Crystal; Space group; Theory; Result
Ir₂ScZr₃; Pmc2₁, #26; DFT-r2SCAN; "distance between the nearest zirconium and iridium atoms 2.64 Å; distance between the nearest scandium and iridium atoms 2.65 Å"
AlLa₂Mg₃Pt₂; Cm, #8; DFT-r2SCAN; "C44 56.1 GPa; C55 35.4 GPa; C66 27.3 GPa; C15 -2.3 GPa; C25 3.3 GPa; C35 -1.8 GPa"
CMgMnRu₂; P4/mmm, #123; DFT-r2SCAN; "electric field gradient (EFG) V_zz at carbon nuclei 0.22 ×10²¹ V/m²; η of the EFG at C 0.85"
As₂Pd₂Y; P4/nmm, #129; DFT-r2SCAN; "distance between the nearest palladium and arsenic atoms 2.41 Å; distance between the nearest yttrium and arsenic atoms 3.11 Å"
Al₃Hf₁₂Sn; P4/mmm, #123; DFT-r2SCAN; "distance between the nearest hafnium and aluminum atoms 3.03 Å; shortest Hf–Hf distance 3.05 Å; distance between the nearest hafnium and tin atoms 3.06 Å"
CoKO₄Sn; P2/m, #10; r²SCAN+U; "electric field gradient (EFG) V_zz at potassium nuclei -5.08 ×10²¹ V/m²; η of the EFG at K 0.43; K quadrupolar coupling magnitude 7.41 MHz; frequency of the uppermost K NQR line 3.82 MHz; electric field gradient (EFG) V_zz at cobalt nuclei 2.78 ×10²¹ V/m²; η of the EFG at Co 0.99"
Zr10Si3Sb3; P-62m; DFT-r2SCAN; "shortest Zr–Zr distance 2.73 Å; distance between the nearest zirconium and silicon atoms 2.79 Å; distance between the nearest zirconium and antimony atoms 2.85 Å"
Pt₄RuTa₅; P4/mmm, #123; DFT-r2SCAN; "real dielectric function ε_1(633 nm) -4.2; imaginary part of the dielectric constant at a wavelength of 633 nm 30"
LiNdO₆Ti₂; Pmc2₁, #26; DFT-r2SCAN; "C11 279 GPa; C12 116 GPa; C13 107 GPa; C22 274 GPa; C23 68.1 GPa; C33 186 GPa"
AlCoNiZr; F4̄3m, #216; DFT-r2SCAN; "bare Drude plasma energy 3.25 eV; position of the lowest plasmon resonance 15.89 eV; solar-weighted absorptance of an optically thick sample 52 %; daylight transmittance of a 10 nm film 22 %; average interband ε₂ between 800 and 2500 nm 15"
B₂Ru₂Sr; I4/mmm, #139; DFT-r2SCAN; average interband ε₂ between 800 and 2500 nm 11
C₁₀H₁₇NO₅S; P1̄, #2; r²SCAN+rVV10 shifted to the HSE06 gap; "static index of refraction (electronic only) 1.59; high-frequency dielectric constant 2.54; optical constant n at 589 nm 1.61; long-wavelength Δn 0.046; optical birefringence at 589 nm 0.048; Abbe value 70"